First-principles data

Compound, Symmetry, Case, Functional, Remark, Result
amorphous InGaZnO4 with a low mass density of 4.75 g cm⁻³, -, "O atom (bonded to 1 In, 1 Ga and 1 Zn; to 2 In, 1 Ga and 1 Zn without the defect; 2.35 Å from the defect) at an O vacancy holding one H (charge +1; as H on metal; the missing O was bonded to 1 In, 1 Ga and 2 Zn; nearest metals Zn at 1.7 Å, Zn at 1.9 Å, Ga at 2.2 Å, In at 2.5 Å and Zn at 3.1 Å)", HSE06 on r²SCAN geometries, such values missed their lab check; a learned potential made the glass, C_Q(¹⁷O) 4.87 MHz
"H-covered Ge(001)-2×1, with its top layer of Si", -, "cell's unreacted Si-H bonds (14, held in place) around the step H* + H* → H2(g) (with both atoms from the first of two neighbouring top atoms that aren't dimerised (SiH-H and SiH-H); each site atom also has an outer H), supercell cross-section 2.6 nm²", PBEsol Born charges, "not checked against measurements; the product may have lower forms; rough, from few k-points", total IR intensity of their stretching modes after the reaction step (electric field normal to the surface) 210 km/mol
cubic boron monoarsenide, F-43m, "hydrogen–hydrogen complex (H_i–H_i), charge 0, C3v symmetry, atom: the defect's H nearest to As, with 1 As and 1 B as neighbours", DFT (r2SCAN), the cell may be too small, Einstein wavenumber ν̃_E in the stiffest direction with the remaining atoms held fixed 2138 cm-1; second-highest vibrational wavenumber from the single-atom partial Hessian (all other atoms frozen) 646 cm-1; Einstein-oscillator wavenumber ν̃_E for one atom vibrating along its axis of smallest force constant in an otherwise rigid lattice 645 cm-1
"wz-AlN:Ca,Si with 4.17% Ca and 4.17% Si as percentages of all cation sites", -, "zero pressure, one Al44Ca2Si2N48 SQS", r²SCAN+rVV10, -, ECN(Al) 4.0; mean interatomic distance from Al to its bonded neighbors 1.892 Å; ECN(Ca) 4.0; mean interatomic distance from Ca to its bonded neighbors 2.214 Å; ECN(Si) 4.0; mean interatomic distance from Si to its bonded neighbors 1.776 Å
gaseous RuF2(NH2)⁺, -, "triplet, cation of: amidodifluororuthenium", r²SCAN-D4//ωB97X-D3(BJ), -, electronic energy difference E(quintet) − E(triplet) 0.18 eV
amorphous Ga-Zn oxide (Ga:Zn = 5:1), -, "O atom (bonded to 3 Ga at 1.84 to 1.94 Å) (the 3rd highest in coupling of 3 such), defect-free, quenched sample 1", LAK on r²SCAN geometries, such values missed their lab check; a learned potential made the glass, C_Q(¹⁷O) 5.38 MHz
CoCp2 adsorbed on α-cristobalite SiO2(101) with 2.4 OSiMe3 and 2.4 OH per nm², -, "adsorbed as the whole molecule, 0.61 per square nanometre", ωB97M-V//r²SCAN+rVV10, "not checked against measurements; distant slab atoms move, so it may depend on the cell's size; one of several forms of this termination", E_ads (negative for stable adsorption) -0.53 eV
rocksalt magnesium monoxide, -, "carbon incorporated on the oxygen sublattice (C_O), charge +2, spin 1, about C2v symmetry, nucleus: O with 6 Mg at 1.92 to 2.16 Å, 3.11 Å from the atom with the most spin, mean of 2 alike", r²SCAN on HSE06 geometries, this charge is never the stable one; in a test radical the isotropic part was over 25% off the all-electron value, ¹⁷O isotropic hyperfine coupling constant -3.94 MHz; ¹⁷O anisotropic HFCC A_aniso (A∥ = A_iso + 2A_aniso) -2.15 MHz
TaNi3, Pmmn, axes a < c < b, r²SCAN + Boltzmann transport with electron-phonon scattering, this method missed its lab check on Hall coefficients for a constant mean free path; so anisotropic that a polycrystal's value can lie far from the mean, "ordinary Hall coefficient R_0 at 295 K in a weak field parallel to a (negative for electron-like carriers) 7.07 ×10⁻¹⁰ m³/C; weak-field ordinary Hall coefficient at 295 K with the magnetic field along the b axis 2.64 ×10⁻¹⁰ m³/C; low-field ordinary Hall coefficient R_H at 295 K for B ∥ c 2.57 ×10⁻¹⁰ m³/C; ordinary R_H at 295 K (low-field limit, directional average, negative if electron-like) 4.09 ×10⁻¹⁰ m³/C; phonon-limited Hall mobility at 295 K from direction-averaged transport coefficients 19 cm²/Vs"
interstitial O at the coincidence interface of Si-terminated CoSi2(111) with Ru(0001), -, "most stable interstitial site, one solute atom per 0.86 nm², matched at 7:13 surface cells, rotated by 5.2°, Ru strained by 2% and 2%", DFT (r2SCAN), "not checked against measurements; an idealized interface, with no sites tried inside the Ru", segregation energy relative to an interstitial site in bulk CoSi2 (negative = favourable) -0.72 eV
In-Zn-O in the amorphous phase (In:Zn at. ratio 1:3), -, "Zn atom (neighbours O at 1.92, 1.97 and 2.00 Å; nearest metal Zn at 2.49 Å; 2.06 Å from the defect) with the most spin in its sphere at an O vacancy (charge +1; the missing O was bonded to 1 In and 3 Zn; nearest metals Zn at 1.6 Å, In at 2.1 Å, Zn at 2.1 Å, Zn at 2.5 Å and Zn at 3.1 Å)", HSE06 on r²SCAN geometries, not checked against measurements; a learned potential made the glass; it may ionize in a larger cell; the isotropic part lacks core polarization; this form is never the stable one in HSE06, zinc-67 isotropic hyperfine constant 239 MHz; ⁶⁷Zn hyperfine coupling A_xx (smallest-magnitude principal value) 228 MHz; intermediate-magnitude ⁶⁷Zn A-tensor principal component 231 MHz; largest-magnitude principal value of the ⁶⁷Zn hyperfine tensor 257 MHz
β-Si3N4(0001) with 6.0 NH2 and 6.0 NH per nm², -, "etch step (*N)2(*NH)Si(NH2) + HBr(g) → (*N)2(*NH)SiBr + NH3(g) (HBr replacing NH2), 1.50 nm² cell", transition-state theory on HSE06-D3(BJ)//r²SCAN+rVV10, r2SCAN+rVV10 missed its lab check on barriers; a higher saddle may lie on the way; the saddle covers only a later part of the step, "common logarithm of the reaction frequency per free site in s⁻¹ at 25 °C, gas supplied at 1 Torr -12.6; common logarithm of the reaction frequency per free site in s⁻¹ at 250 °C, gas supplied at 1 Torr -6.1; common logarithm of the reaction frequency per free site in s⁻¹ at 600 °C, gas supplied at 1 Torr -2.5; log10 of the rate constant for crossing the barrier from the initial state, in s⁻¹, at 25 °C -20.9; log10 of the rate constant for crossing the barrier from the initial state, in s⁻¹, at 250 °C -6.3; log10 of the rate constant for crossing the barrier from the initial state, in s⁻¹, at 600 °C 1.6"
amorphous 3:1:2 indium-gallium-zinc oxide, -, "Zn atom (neighbours O at 1.95, 1.95 and 1.98 Å; H at 1.68 Å; nearest metal Ga at 3.15 Å; 1.68 Å from the defect) at interstitial H (charge 0; as H on metal; nearest metals Zn at 1.7 Å, Zn at 1.8 Å, Zn at 3.0 Å, In at 3.6 Å and In at 3.7 Å)", LAK on r²SCAN geometries, a learned potential made the glass; the structure isn't a minimum in HSE06; the isotropic part lacks core polarization; this form is never the stable one in HSE06, zinc-67 isotropic hyperfine constant 15.6 MHz; ⁶⁷Zn hyperfine coupling A_xx (smallest-magnitude principal value) 3.9 MHz; intermediate-magnitude ⁶⁷Zn A-tensor principal component 16.0 MHz; largest-magnitude principal value of the ⁶⁷Zn hyperfine tensor 26.8 MHz
reaction Rh(cod)(Cp)* + O* → Rh(Cp)* + cyclo[CH(O)CH2CH2CHCHCH2CH2CH]* on Rh(111), -, "cod: 1,5-cyclooctadiene", harmonic transition-state theory on r²SCAN+rVV10//rev-vdW-DF2, "the same calculation in rev-vdW-DF2 missed its lab check on barriers; the path may rise further; only an estimate, as no saddle converged; the slab's lower magnetic state isn't used", "log10 of the forward rate constant in s⁻¹ at 200 °C, per site at unit coverages 0.9; log10 of the forward rate constant in s⁻¹ at 300 °C, per site at unit coverages 2.9; log10 of the forward rate constant in s⁻¹ at 400 °C, per site at unit coverages 4.3; log10 of the reverse rate constant in s⁻¹ at 300 °C, per site at unit coverages -3.7"
bare NiAl(110) surface, -, "F atom (bonded to Al and Ni of the surface; one of 2 alike) of reacted SF4 (split into S (on Al and Ni), 2 × F (on Al and Ni) and 2 × F (on Al)), coverage = 1.08/nm2", r²SCAN ΔSCF on r²SCAN+rVV10 geometries, "its lab check passed, but had no case like this; other products may be lower", BE(F 1s) relative to the Fermi edge with single-line experimental calibration 684.17 eV
H-passivated Si(110) (one H per top Si atom) in which 0.8 H/nm² have been swapped for Cl, -, 1.25 nm^2 surface supercell, HSE06//r²SCAN+rVV10, r2SCAN+rVV10 missed its lab check on level shifts, "vacuum-level shift ΔE_vac from the unmodified surface, with the slab-interior potential as reference 0.18 eV"
clean W(110) surface, -, "bis(cyclopentadienyl)dihydridomolybdenum adsorbed on a full inhibitor layer of acetic acid (bound by AcOH → C2H3O2* + ½ H2; 7.4 per nm²), simulation cell cross-section 1.48 nm²", rev-vdW-DF2//r²SCAN+rVV10, not checked against measurements, "adsorption energy of the intact molecule, negative when bound -0.43 eV"
amorphous 1:1:4 indium-gallium-zinc oxide, -, "Zn atom (with a share of the trapped electrons; neighbours O at 1.91, 1.99 and 2.10 Å; nearest metal Zn at 2.42 Å; 1.83 Å from the defect) at an O vacancy (charge 0; the missing O was bonded to 1 In and 3 Zn; nearest metals Zn at 1.5 Å, Zn at 1.7 Å, Zn at 1.8 Å, In at 2.3 Å and Zn at 3.3 Å)", HSE06 ΔSCF on r²SCAN geometries, not checked against measurements; a learned potential made the glass, Zn 2p XPS binding energy shift vs. the mean over Zn atoms in the defect-free film 0.16 eV
monoclinic hafnium(IV) oxide, P21/c, "tantalum at an interstitial site (Ta_i), charge +2, spin 1/2, about C1 symmetry, nucleus: Ta with 7 O at 2.07 to 2.39 Å and 2 Hf at 2.54 to 2.76 Å, part of the defect and with the most spin", PBEsol on HSE06 geometries, "transition-metal guests' couplings missed their lab check; much of the isotropic part may be the PAW potential's error; the PAW potential made test molecules' isotropic parts too large; the orbital term is left out, and may be large; the isotropic part lacks core polarization", Fermi contact term of the ¹⁸¹Ta hyperfine coupling 238 MHz
Si at the Σ7 (0001) twist grain boundary in hcp Ru, -, "substituting for Ru, 0.75 solute atoms per nm²", r²SCAN + Landauer transport, this method missed its lab check on pure metals' clean boundaries; may not be converged, impurity-induced excess boundary resistance (resistance × area) 0.011 fΩ m²; areal resistance 0.638 fΩ m²; mean reflection coefficient for electrons 51.8 %; area-normalized Landauer conductance 0.8122 ×10¹⁵ S/m²
zincblende Si0.5Ge0.5, -, "interstitial platinum (Pt_i) diffusion, an ordered alloy, path: the lowest for long-range travel, charge 0", hybrid DFT (HSE06), not checked against measurements, "E_m 0.55 eV; pressure derivative of the migration barrier, dE_m/dP -4.0 Å³; dE_m/dε for in-plane biaxial strain, (001) plane (ε > 0 in tension, min. over orientations) 25 meV/%; strain derivative of the migration barrier for biaxial strain in the (001) plane (tensile positive), maximum over orientations 33 meV/%; lowest (signed) strain coefficient of the migration energy among orientations, under uniaxial tension along [110] -13 meV/%; max. dE_m/dε over orientations (uniaxial stress ∥ [110], tensile ε > 0) 45 meV/%"
single gas-phase pair of neutral Ta and Tl atoms, -, "lowest-energy state found, classical scattering from the repulsive branch, as a function of c.m. collision energy", scalar-relativistic LDA, not checked against measurements, transport cross section at 100 eV 5.78 Å²; transport cross section at 300 eV 3.79 Å²; transport cross section at 1000 eV 2.25 Å²; transport cross section at 3000 eV 1.32 Å²
HfO2 (polar orthorhombic Pca2₁) doped with B on 6.25% of the cation sublattice and charge-balanced by vacancies on 1.56% of O sites, -, "stress-free, single Hf30B2O63 special quasirandom structure, lowest-barrier path found without constraints for polarization reversal in 32 formula units", r²SCAN+rVV10, not checked against measurements, polarization switching barrier 65.3 meV per formula unit
"hydroxylated ZrO2(-111) in the monoclinic phase, with 4.5 bridging OH/nm²", -, "reaction O-[C6H11]* + Ru(EtCp)2 → O-Ru(EtCp)* + [C6H11]EtCp (Ru(EtCp)2 = bis(ethylcyclopentadienyl)ruthenium) at a full inhibitor layer of 3-hexyne (bound by hexyne + H* → C6H11*; 3.0 per nm²), less one molecule per cell,, 1.33 nm² surface unit cell, gas-phase pressure of 10 Pa", transition-state theory on HSE06-D3(BJ)//r²SCAN+rVV10, "not checked against measurements; from a constrained structure, not a true saddle; other bonds change too; the reference layer relaxed to a lower form; the separated products may be too high; with estimated vibrations", "base-10 logarithm of the per-site net rate in s⁻¹ at 150 °C, assuming no competing reactions -37.2; base-10 logarithm of the per-site net rate in s⁻¹ at 250 °C, assuming no competing reactions -30.5; base-10 logarithm of the per-site net rate in s⁻¹ at 350 °C, assuming no competing reactions -25.9"